DFT results

| crystal | symmetry | case | method | net spin magnetic moment per cell [μB] | max. atomic spin moment ms [μB] |
|---|---|---|---|---|---|
| wolframite-type NiMoO4 | P2/c | Sb substituting for Ni, 1 in 4 | AM05 | 5 | 1.354 |